Simulation summary

At the harmonic transition-state theory on optB88-vdW//rev-vdW-DF2 level, *SiHOH → *OH + *SiH on the Si-terminated (112) facet of tetragonal-phase WSi<sub>2</sub> (remark: the same calculation in rev-vdW-DF2 missed its lab check on barriers) shows a log10 of the forward rate constant in s⁻¹ (200 °C) of 8.2, a log10 of the forward rate constant in s⁻¹ (300 °C) of 8.9 and a log10 of the forward rate constant in s⁻¹ (400 °C) of 9.5.